DFT results

[GW (G₀W₀@PBE)] 3C-SiC: theoretical band gap = 2.24 eV [lab value: band gap 2.36 eV (3C, 300 K)]
[optB88-vdW] B2 FeCo (Pm-3m): theoretical band gap = 0.00 eV [lab value: FeCo (phase not stated): band gap 0 eV (metallic, no gap)]
[PBEsol] trigonal HfZr₂CN₂ (P-3m1, trigonal), B atom occupying a C lattice site, 1 in 4: a-axis lattice constant = 3.250 angstrom, cell parameter along the c axis = 7.943 angstrom, average distance from the impurity site to the 6 nearest atoms = 2.311 angstrom, ΔV_atom/V_atom = 0.986 %
[PBE] trigonal Sc₂Ge₂Te₅ (P-3m1, trigonal), Ca atom occupying a Sc lattice site, 1 in 8 (remark: doubtful: it includes the strain energy of another functional's geometry): substitution energy E_sub = 0.56 eV
[HSE06] tetradymite-type Sb₂SeTe₂ (R-3m, rhombohedral), isolated sheet, 2 layers: ionization energy = 4.91 eV
[PBEsol] tetragonal NaAgAu₂F₈ (I422, tetragonal): ρ_calc = 6.564 g/cm^3, average nearest-neighbor distance = 2.029 angstrom, a-axis lattice constant = 5.687 angstrom, cell parameter along the c axis = 10.59 angstrom, average nearest-neighbor distance around Ag (CN = 8) = 2.473 angstrom, average nearest-neighbor distance around Na (CN = 8) = 2.461 angstrom
[PBEsol] tetragonal Re₃MoO₁₂ (P4/mmm, tetragonal), N atom occupying an O lattice site (site 4 of 4), 1 in 24: substitution energy E_sub = 3.51 eV
[PBEsol] half-Heusler NiMnSb (F-43m, cubic), Cu atom occupying a Ni lattice site, 25% Cu (remark: doubtful: the average over energy may be far from the value at the Fermi level itself, and can even change the other way): spin polarization ratio near the Fermi energy = 37.45 %
[PBEsol+U] 3R-LaCuO₂, Zn atom occupying a Cu lattice site, 1 in 8: total magnetic moment per cell = 1 Bohr magnetons, highest spin moment of any atom = 0.306 Bohr magnetons
[PBE+D3(BJ)] rhombohedral NiClI (R3m, rhombohedral), isolated sheet, 3 layers: magnetic moment = 0.66 μ_B/atom
[PBE] WMo, slab cut parallel to the (001) plane, about 9 Å thick ({110} on the underlying cubic axes), with Ru for the outermost Mo: WF = 4.73 eV
[r2SCAN] trigonal InAsCrO₆ (P312, trigonal): magnetic moment = 0.22 μ_B/atom
[HSE06@PBE] tetragonal Na₄SnS₄(0 0 1) surface (P-42₁c, tetragonal), 7.0 Å film: theoretical E_g^dir = 3.035 eV
[PBE] orthorhombic ZnGeN₂(0 1 0) surface, 9.6 Å film: conduction band minimum below the vacuum level = 4.29 eV
[bond-order (force field)] CdZn4Te5 (I-4m2): volume = 28.6 Å^3/atom
[PBEsol] tetragonal Zn₂SiO₄ (I-42d, tetragonal), Ga atom occupying a Si lattice site, 1 in 4: a-axis lattice constant = 7.049 angstrom, cell parameter along the c axis = 6.550 angstrom, average distance from the impurity site to the 4 nearest atoms = 1.839 angstrom, ΔV_atom/V_atom = 2.189 %
[PBE] defect stannite ZnIn₂Se₄(1 0 1) surface (I-42m, tetragonal), 10.5 Å film: ionization energy = 5.74 eV
[r2SCAN+rVV10] orthorhombic Mg₆As₂BiSb (Fmm2, orthorhombic): average electron effective mass = 0.12 m_e
[PBE0@PBE] tetragonal CdPbO₂ (P4mm, tetragonal), isolated sheet, 1 layer (remark: doubtful): ionization energy = 5.50 eV
[optB88-vdW] trigonal Ti₃CN₂(10-10) surface (P-3m1, trigonal), 5.2 Å film: WF = 4.09 eV
[PBEsol] SrCd2PSb (P3m1): a-axis lattice constant = 4.510 angstrom, cell parameter along the c axis = 7.483 angstrom, ρ_calc = 5.861 g/cm^3, average nearest-neighbor distance = 2.814 angstrom, shortest interatomic contact = 2.716 angstrom
[PBE] monoclinic Ag₃Cu₅O₄ (P2/m, monoclinic) (remark: doubtful): lattice constant b = 5.944 angstrom, cell parameter along the c axis = 7.121 angstrom
[PBE] K3NaCr2O8 (P-3m1), Sr substituting for K (14-fold site), 1 in 6: total magnetic moment per cell = 1 Bohr magnetons, highest spin moment of any atom = 0.494 Bohr magnetons
[PBEsol] ZrSnS₄, Ga atom occupying a Sn lattice site in a sheet, 25% Ga: WF = 6.68 eV